DFT results

| crystal | space group | measured | method | formation energy [eV/atom] |
|---|---|---|---|---|
| LiRuAl₂ | Fm3̄m | - | r2SCAN | -0.5 |
| CuAlGeSiP4 | I-4 | - | r2SCAN | -0.3 |
| lanthanum disilicate | P2₁/m | - | r2SCAN | -3.5 |
| BaLaTiN3 | C2/c | - | r2SCAN | -1.6 |
| Ti₃B₂₀O₆N₂₀ | P1 | - | r2SCAN | -1.7 |
| YCu₄Be | P6̄m2 | - | r2SCAN | -0.2 |
| Nb₂Mo₄GaSb | Pmmm | - | r2SCAN | -0.2 |
| MgAu₂HfO₄ | Pbcm | - | r2SCAN | -2.1 |
| Lu3Ir4Si4 | Immm | - | LDA | -1.0 |
| ZrOsTe | F4̄3m | - | r2SCAN | -0.6 |
| Sr18Zn35Si3P34 | P3m1 | - | LAK | -0.8 |
| Ti₁₀O₁₉ | P1̄ | Ti10O19 (phase not stated): formation enthalpy -8967.7 kJ/mol (298 K) | r2SCAN | -3.3 |
| Ca₂CuSbTe | P6₃/mmc | - | r²SCAN+rVV10 | -1.2 |
| chalcopyrite lithium indium telluride | I4̄2d | - | r²SCAN+rVV10 | -0.7 |
| ZnBeScAlO₅ | Pbam | - | r2SCAN | -2.9 |
| LiAlV₄O₈ | I4̄ | - | r²SCAN+U | -2.7 |